Computed values

Calculations on NbRaO3 in Pm-3m with r2SCAN meta-GGA yield a CIE L* of 43, a CIELAB a* of 70, a color parameter b* of 30 and a chroma (C*ab) of 76. Calculations on Ru2ScSi in Cmcm with r2SCAN meta-GGA yield a CIE L* of 76, a CIELAB a* of -1, a color parameter b* of 0.00 and a chroma (C*ab) of 1. With r2SCAN meta-GGA, we obtain for GaIr5Hf2B2 in P4/mbm a CIE L* of 74, a CIELAB a* of 1, a color parameter b* of 0.00 and a chroma (C*ab) of 1. With r2SCAN meta-GGA, we obtain for Sr2NiIr3As4 in P-4m2 a CIE L* of 72, a CIELAB a* of 4, a color parameter b* of 5 and a chroma (C*ab) of 7. Calculations on AlIn3Pt2Sc2 in Cm with r2SCAN meta-GGA yield a CIE L* of 77, a CIELAB a* of 2, a color parameter b* of 2 and a chroma (C*ab) of 3. Calculations on Ga2Sc in P6/mmm with r2SCAN meta-GGA yield a CIE L* of 78, a CIELAB a* of 2, a color parameter b* of -2 and a chroma (C*ab) of 2. With r2SCAN meta-GGA, we obtain for Pd3Ti3GeSi2 in P-62m a CIE L* of 77, a CIELAB a* of 1, a color parameter b* of 3 and a chroma (C*ab) of 4. Calculations on Al18W2Mg3 in Fd-3m with r2SCAN meta-GGA yield a CIE L* of 85, a CIELAB a* of 1, a color parameter b* of 0.00 and a chroma (C*ab) of 1. With r2SCAN meta-GGA, we obtain for RhYGe3 in P2/m a CIE L* of 73, a CIELAB a* of 0.00, a color parameter b* of -1 and a chroma (C*ab) of 1. With r2SCAN meta-GGA, we obtain for Mo3WV in Cmcm a CIE L* of 81, a CIELAB a* of 1, a color parameter b* of 0.00 and a chroma (C*ab) of 1. With r2SCAN meta-GGA, we obtain for AlZr3Mg in Cmcm a CIE L* of 80, a CIELAB a* of -1, a color parameter b* of 4 and a chroma (C*ab) of 4. Calculations on AgIn12Bi3 in P4/mmm with r2SCAN meta-GGA yield a CIE L* of 92, a CIELAB a* of 0.00, a color parameter b* of 1 and a chroma (C*ab) of 1. With r2SCAN meta-GGA, we obtain for La2Rh4Sn3Sb in P-4m2 a CIE L* of 74, a CIELAB a* of -3, a color parameter b* of 5 and a chroma (C*ab) of 6. With r2SCAN meta-GGA, we obtain for ZnCoY2 in P4/mmm a CIE L* of 71, a CIELAB a* of 3, a color parameter b* of 2 and a chroma (C*ab) of 3. Calculations on AlTaMn2 in P4/mmm with r2SCAN meta-GGA yield a CIE L* of 75, a CIELAB a* of 3, a color parameter b* of -1 and a chroma (C*ab) of 3. Calculations on Pd4Ba2Si3 in Cmce with r2SCAN meta-GGA yield a CIE L* of 76, a CIELAB a* of 0.00, a color parameter b* of 6 and a chroma (C*ab) of 6. With r2SCAN meta-GGA, we obtain for Pd14SnTe in P4/mmm a CIE L* of 82, a CIELAB a* of 1, a color parameter b* of 2 and a chroma (C*ab) of 2. Calculations on Bi4AuPd3Sr2 in P-4m2 with r2SCAN+rVV10 yield a CIE L* of 72, a CIELAB a* of 6, a color parameter b* of 4 and a chroma (C*ab) of 7. With r2SCAN meta-GGA, we obtain for CaPt3Si2 in C2/m a CIE L* of 80, a CIELAB a* of 0.00, a color parameter b* of 6 and a chroma (C*ab) of 6. With r2SCAN meta-GGA, we obtain for BaC8 in P6/mmm a CIE L* of 81, a CIELAB a* of -2, a color parameter b* of 13 and a chroma (C*ab) of 13. With r2SCAN meta-GGA, we obtain for C14 Laves phase Cr2Ti a CIE L* of 82, a CIELAB a* of 0.00, a color parameter b* of 1 and a chroma (C*ab) of 1. With r2SCAN meta-GGA, we obtain for Pd7Sc in Fm-3m a CIE L* of 80, a CIELAB a* of 1, a color parameter b* of 1 and a chroma (C*ab) of 1. With r2SCAN meta-GGA, we obtain for ScPdAuGa in F-43m a CIE L* of 77, a CIELAB a* of 8, a color parameter b* of 22 and a chroma (C*ab) of 23. With r2SCAN meta-GGA, we obtain for W3BC in Cmcm a CIE L* of 81, a CIELAB a* of -1, a color parameter b* of 5 and a chroma (C*ab) of 5. With r2SCAN+rVV10, we obtain for GaGeSb in R-3m a CIE L* of 73, a CIELAB a* of -1, a color parameter b* of -4 and a chroma (C*ab) of 4. Calculations on Bi2Pt7PdP2 in I4/mmm with r2SCAN meta-GGA yield a CIE L* of 82, a CIELAB a* of 2, a color parameter b* of 2 and a chroma (C*ab) of 3. Calculations on BiZr4SbP2 in P-6m2 with r2SCAN meta-GGA yield a CIE L* of 74, a CIELAB a* of -1, a color parameter b* of 2 and a chroma (C*ab) of 2. Calculations on HfSc2YP4 in P2/m with r2SCAN meta-GGA yield a CIE L* of 68, a CIELAB a* of -3, a color parameter b* of -2 and a chroma (C*ab) of 4. With r2SCAN meta-GGA, we obtain for Li8Pr7Ge10 in Cmmm a CIE L* of 74, a CIELAB a* of 0.00, a color parameter b* of 1 and a chroma (C*ab) of 1. With r2SCAN+rVV10, we obtain for La4AsNSe2 in P2/m a CIE L* of 52, a CIELAB a* of -9, a color parameter b* of -9 and a chroma (C*ab) of 13. With r2SCAN meta-GGA, we obtain for Pd3SrO4 in Pm-3n a CIE L* of 64, a CIELAB a* of 10, a color parameter b* of -4 and a chroma (C*ab) of 10. With r2SCAN meta-GGA, we obtain for SnPdNiLaSb in P4/nmm a CIE L* of 73, a CIELAB a* of 2, a color parameter b* of 7 and a chroma (C*ab) of 8.